Computed values

| compound | functional | remark | result |
|---|---|---|---|
| F-43m BP(110) on Fm-3m HfO2(110), fit 3 | r²SCAN+rVV10 | - | W$_{sep}$ 1.39 J m⁻²; d$_{min}$ (film–substrate) 1.42 angstrom; dipole potential step across the interface 2.70 eV |
| I-42m Cu2ZnSiTe4(001) on R-3m RbErO2(0001) | r²SCAN+rVV10 | - | W$_{sep}$ 0.251 J m⁻²; d$_{min}$ (film–substrate) 3.79 angstrom; dipole potential step across the interface 2.21 eV |
| Xe(100) (Fm$\bar{3}$m)/CuSbS$_2$(001) (Pnma) | r²SCAN+rVV10 | - | W$_{sep}$ 0.154 J m⁻²; d$_{min}$ (film–substrate) 3.70 angstrom; dipole potential step across the interface 0.00176 eV |
| Fm-3m NaCl(100) on I41/a BaMoO4(001) | r²SCAN+rVV10 | - | W$_{sep}$ 0.597 J m⁻²; d$_{min}$ (film–substrate) 2.30 angstrom; dipole potential step across the interface -0.281 eV |
| I4/mcm Nb5Si3(110) on Fm-3m Au(111) | r²SCAN+rVV10 | - | W$_{sep}$ 3.38 J m⁻²; d$_{min}$ (film–substrate) 2.46 angstrom; V$_{CPD}$ -1.23 eV |
| LaSn$_3$(111) (Pm$\bar{3}$m)/Sr$_3$V$_2$O$_8$(0001) (R$\bar{3}$m) | r²SCAN+rVV10 | this method failed a lab check: work of separation | W$_{sep}$ 0.694 J m⁻² |
| P42/ncm AuBr(001) on P63/mmc SrIn2P2(0001) | r²SCAN+rVV10 | - | W$_{sep}$ 0.262 J m⁻²; d$_{min}$ (film–substrate) 2.83 angstrom; dipole potential step across the interface 0.0291 eV |
| SiP$_2$ bilayer | r²SCAN+rVV10 | - | work of separation W$_{sep}$ 0.279 J m⁻²; interfacial shear stiffness 11.8 GPa/nm; spacing between the closest atomic planes of the two layers 1.62 angstrom |